{"compound": "ZrZn3", "space_group": "P6_3/mmc, hexagonal", "method": "r2SCAN meta-GGA", "bulk modulus [GPa]": 112}
{"compound": "TlLaTe4", "space_group": "P4/nbm, tetragonal", "method": "r2SCAN meta-GGA", "magnetic moment [μB per atom]": 0.00}
{"compound": "Nb2AlC MAX phase", "space_group": "P63/mmc", "method": "r2SCAN meta-GGA", "volume [Å³ per atom]": 14.6}
{"compound": "SrY15Au16", "space_group": "Fm-3m", "method": "r2SCAN meta-GGA", "bulk modulus [GPa]": 90}
{"compound": "Ca3MoO6", "space_group": "R-3", "system": "interstitial Cl", "method": "r2SCAN, against HSE06's band edges", "defect's donor level, below the conduction-band bottom [eV]": 1.62, "defect's acceptor level, above the valence-band top [eV]": 2.40, "defect's deepest level, from the nearer band edge [eV]": 1.62}
{"compound": "ordered Hg0.25Cd0.75Se", "space_group": "P-43m, cubic", "method": "HSE06 hybrid DFT", "calculated band gap [eV]": 1.06}
{"compound": "K3TeCl", "space_group": "P2_1/m, monoclinic", "method": "r2SCAN+rVV10", "elongation of the equilibrium shape": 1.08, "flatness of the equilibrium shape": 1.04, "share of the equilibrium shape on its main form of face [%]": 35, "mean surface energy of the equilibrium shape [J/m²]": 0.23, "formation energy of a 5 nm particle [eV per atom]": -1.509, "sphericity of the equilibrium shape": 0.91}
{"compound": "Ca2Ge7O16", "space_group": "P-4b2, tetragonal", "system": "neutral oxygen-site vacancy (V_O)", "method": "r2SCAN meta-GGA", "change of the net moment by a vacancy [μB]": 0.00}